DFT results

Calculations on a Ga atom (bonded to 4 O; 3.05 Å from the defect) at interstitial H (charge -1; as H on metal; nearest metals Ga at 1.8 Å, In at 2.0 Å, Ga at 2.9 Å, In at 2.9 Å and In at 3.0 Å) in InGaZnO4 with an amorphous structure with r²SCAN (remark: not checked against measurements; a learned potential made the glass; usually not the lowest form at this charge; without the cell's charged background, about 0.2 eV higher per unit of positive charge; with the core hole its sign may differ) yield an initial-state ΔBE(Ga 1s) vs. the Ga mean in the defect-free film of 0.00 eV and an initial-state Ga 1s core-level binding energy shift relative to the same atom in the defect-free structure of 0.08 eV.

Calculations on the reaction Co(tmeda)Cl* + AlH(CH3)2Cl* → Co(tmeda)(CH3)Cl* + AlH(CH3)Cl* on Al/Co-terminated CoAl(110) (tmeda: tetramethylethylenediamine) with harmonic transition-state theory on r2SCAN+rVV10//rev-vdW-DF2 (remark: the same calculation in rev-vdW-DF2 missed its lab check on barriers; the energy of spin polarization is rev-vdW-DF2's; may be too high, as its change with spin is borrowed; only an estimate, as no saddle converged; the slab's lower magnetic state isn't used) yield a log10 of the site-normalized forward rate constant in s⁻¹ at unit coverages, 200 °C of 1.0, a log10 of the site-normalized forward rate constant in s⁻¹ at unit coverages, 300 °C of 2.8, a log10 of the site-normalized forward rate constant in s⁻¹ at unit coverages, 400 °C of 4.1 and a lg(k_rev/s⁻¹) at 300 °C, site-normalised, unit coverages of 3.0.

Calculations on the initial uptake of bis(tert-butylimido)bis(dimethylamido)molybdenum after the inhibitor butanal (100 Pa; a full layer wherever it stays) on TiN(100) (bare) versus OH-terminated a-SiO2 at 4.1 per nm² (precursor pressure of 10 Pa) with transition-state theory on r2SCAN+rVV10 (no better than guessing on published processes) (remark: this method missed its lab check on sticking probabilities; first steps on ideal surfaces, not a film's selectivity; one patch of a glass that a learned potential made; the slab has a lower form; this approach missed its lab check on selectivity; uptake on SiO2 may be too high; uptake on TiN(100) is rough) yield a log₁₀(r(TiN(100))/r(SiO2)), T = 150 °C of -57.0, a log₁₀(r(TiN(100))/r(SiO2)), T = 250 °C of -48.3 and a log₁₀(r(TiN(100))/r(SiO2)), T = 350 °C of -42.3.

With transition-state theory on RPBE//r2SCAN+rVV10, we obtain for the reaction SiH4(g) → SiH3* + H* (dissociative adsorption; SiH3 goes to the C atom and H to the Si atom) at an atom of a step's edge and the lower terrace's nearest (bare C and bare Si) on otherwise H-covered 4H-SiC(0001) with bilayer steps (2.62 nm² cell) (remark: r2SCAN+rVV10 missed its lab check on barriers) a log10 of the reaction rate per free site in s⁻¹ from the gas at 1 Torr and 1100 °C of 1.8, a log10 of the reaction rate per free site in s⁻¹ from the gas at 1 Torr and 1350 °C of 2.2 and a log10 of the reaction rate per free site in s⁻¹ from the gas at 1 Torr and 1600 °C of 2.5.

With PBE0-D3(BJ)//ωB97X-D3(BJ), we obtain for gaseous BMe2(OAc) (name: (acetato)dimethylborane) (remark: not checked against measurements; the ion is at best metastable; a dipole-bound anion wouldn't show in this basis) an AEA of -0.28 eV.

Calculations on a molybdenum dopant on a gallium site in monoclinic gallium sesquioxide (most favourable atomic arrangement for each defect charge) with r²SCAN (remark: the supercell may bias an open shell's anisotropy; not checked against measurements) yield a strain derivative of the defect formation energy, dE_f/dε, for biaxial tension in the (001) plane, q = +2, E_F at the VBM of -57 meV/% and a linear coefficient of E_f(ε) for uniaxial stress in the [100] direction, ε > 0 in tension, charge state +2, ε_F at the VBM of 23 meV/%.

Calculations on GaHI → GaI + H (gas phase) with CCSD(T)//ωB97X-D3(BJ) (remark: not checked against measurements) yield an energy required to break the bond at T = 0 K of 1.03 eV.

Calculations on a pair of neutral Na and Ni atoms in vacuum (lowest electronic state found, unrestricted calculation) with scalar-relativistic Hartree-Fock (remark: unlike r2SCAN's) yield a net number of unpaired spins at a separation of 2.2 Å of 3.

With PBEsol on r2SCAN geometries, we obtain for an extra Al atom in densified amorphous SiO2 (q = +3, midgap Fermi level, mean over the most stable site in each supercell) (remark: not checked against measurements; the glass is a bond-switching model) a dissolution energy relative to bulk Al of 2.97 eV and a formation energy with μ_Al set to the energy of an isolated Al atom of -0.84 eV.

With ωB97M-V//ωB97X-D3(BJ), we obtain for the gas-phase dissociation SiMe2(SH)⁺ → SiMe2 + SH⁺ (remark: not checked against measurements) a dissociation energy at 0 K of 6.98 eV.

With RPBE ΔSCF on r2SCAN+rVV10 geometries, we obtain for a Cl atom (bonded to Hf; accepting an H bond from O; one of 4 alike) of intact adsorbed HfCl4 on (111) face of TiN with a full O adlayer, one-third H-capped, occupying the positions of the missing next N layer (adsorbed at a surface density of 1.08 × 10¹⁴ per cm²) (remark: its lab check passed, but had no case like this; an idealized termination) a Cl 2p3/2 core-level binding energy relative to E_F (calibrated against one experimental peak) of 198.68 eV.

With HSE06 on r2SCAN geometries, we obtain for a Zn atom (bonded to 5 O at 1.94 to 2.11 Å) in a-InZnO (In:Zn = 1:2) (defect-free, melt-quenched sample 1) (remark: such values missed their lab check; a learned potential made the glass) a nuclear quadrupole coupling constant C_Q of ⁶⁷Zn of 11.0 MHz.

With r2SCAN+rVV10, we obtain for the Rh_n cluster (n = 4) adsorbed on a 1T-phase SnS2 monolayer (lowest-energy structure lying parallel to the surface) (remark: the flat form isn't level) a shortest Rh-Rh distance in the cluster of 2.56 angstrom, a shortest distance to a surface S atom of 2.15 angstrom, a Q_Bader of the cluster of 0.59 e, a total Hirshfeld spin moment of the cluster of 0.0 μB and a metal–support adhesion energy of the whole cluster, with the free cluster held in its adsorbed shape (positive if bound) of 9.09 eV.

With rev-vdW-DF2, we obtain for MoB in I41/amd a highest phonon wavenumber, LO-TO splitting not included of 676 1/cm, a zero-point vibrational energy of 0.071 eV/atom and a S_vib at 298 K per mole of formula units of 33.6 J/(mol K).

Calculations on the reaction Si-CH3 + HBr → Si-Br + CH4 of one molecule with one Si-CH3 bond in a-SiCN:H with 39 at.% H (modeled as Si36N22C28H54) (one bond chosen for a low TS, 1.87 Å long, coordination 1 N + 3 C at the attacked Si and 3 H + 1 Si at the leaving C, angles to the bond at that C 111°, 111°, 112°) with r2SCAN on r2SCAN+rVV10 geometries (remark: not checked against measurements; the glass is a bond-switching model) yield a pre-reactive complex energy relative to the separated reactants (free molecule and empty glass) of 0.05 eV.

Calculations on acetylacetone (enol) adsorbed on amorphous SiO2 surface bearing 4.1 OH groups per nm² (1.45 nm² periodic slab model) with transition-state theory on rev-vdW-DF2//r2SCAN+rVV10 (remark: not checked against measurements; one patch of a glass that a learned potential made; the slab has a lower form) yield an Arrhenius E_a for molecular desorption at 250 °C of 0.97 eV, a log10 k_des (k_des in s⁻¹) for desorption of the intact molecule at 150 °C of 6.5, a log10 k_des (k_des in s⁻¹) for desorption of the intact molecule at 250 °C of 8.7, a log10 k_des (k_des in s⁻¹) for desorption of the intact molecule at 350 °C of 10.2 and a log10 k_des (k_des in s⁻¹) for desorption of the intact molecule at 450 °C of 11.3.

Calculations on the gas-phase dissociative electron attachment e⁻ + Rh(acac)(C2H4) → Rh(C2H4)⁻ + acac (acac: acetylacetonato) with PBE0-D3(BJ)//ωB97X-D3(BJ) (remark: not checked against measurements) yield an E_th (thermochemical, 0 K) of 2.90 eV.

With r2SCAN+rVV10, we obtain for wurtzite ZnO with Ga on 4.17% of the cation sites and compensating vacancies on 2.08% of the cation sites (stress-free, one quasi-random Zn45Ga2O48 cell) (remark: this method missed its lab check) an optical dielectric constant normal to the c-axis of 4.32 and an extraordinary component of the high-frequency dielectric tensor, E ∥ c of 4.37.

With r²SCAN, we obtain for substitutional Cu on the Rh site at the Σ3 (111)[1-10] symmetric tilt grain boundary of CsCl-type RhAl (1 solute atom per 0.61 nm²) (remark: not checked against measurements; the solute relaxes over 1 Å off that site) an energy of the solute at its most stable segregation site minus that on a substitutional site in bulk RhAl of -0.55 eV.

Calculations on a 6-atom Ir cluster on Rh(111) (lowest heaped or upright form) with GGA-PBEsol yield a shortest Ir-Ir distance in the cluster of 2.45 angstrom, a shortest distance to a surface Rh atom of 2.49 angstrom, a Q_Bader of the cluster of -0.20 e, a total Hirshfeld spin moment of the cluster of 0.0 μB and a metal–support adhesion energy of the whole cluster, with the free cluster held in its adsorbed shape (positive if bound) of 16.07 eV.

Calculations on Sn-doped InAs (F-43m, 6.25% of In sites substituted, 1.1×10²¹ cm⁻³) (periodic impurity array (q = 0), undoped r2SCAN+rVV10 latt. params., w/o SOC) with TASK on r2SCAN geometries (remark: not checked against measurements) yield a M_rms·V_cell for dopant scattering of electrons (q = 1.03 Å⁻¹, states 1.19 eV from E_c) of 100 eV Å³.

Calculations on Si-H oxidation of SiF3-H by CH3COOOH(aq) (1 M etchant, +3 explicit H2O, multi-step oxidation) with ωB97M-V/SMD//B3LYP-D4 (remark: this method missed its lab check; probably too high, as this functional overestimates saddles with a long O-O bond) yield a TS2 free energy relative to the sum of the isolated reactants (H-O forms as Si-H and O-O break with H transfer, T = 25 °C) of 74.2 kJ mol⁻¹.

Calculations on thermal ALD of NiAl on Al/Ni-terminated NiAl(110) from Ni(EtCp)2, then Al(CH3)2Cl, then H2 (doses: 10 Pa for 2 s then 100 Pa for 10 s then 100 Pa for 10 s, with 5 s purges) with a mean-field microkinetic model on rev-vdW-DF2 (worse than guessing on published processes) (remark: this model missed its lab check; growth from the precursor alone may be false; the model has no sink for the precursor's carbon, so any that stays limits growth; no growth of NiAl, with solid C favoured; that may be false, as this functional puts deposition too far uphill; not yet steady) yield a net areal density of Al atoms added per cycle at 200 °C of 0.26 atoms/nm² and a net areal density of Ni atoms added per cycle at 200 °C of 0.082 atoms/nm².

With ωB97M-V//ωB97X-D3(BJ), we obtain for the product complex for the gas-phase silylation reaction SnCl2 + Si2H6 → Sn(SiH3)Cl + SiH3Cl (singlet state) (remark: not checked against measurements) a relative enthalpy ΔH at 298 K (isolated reactants taken as zero) of 7.2 kJ mol⁻¹.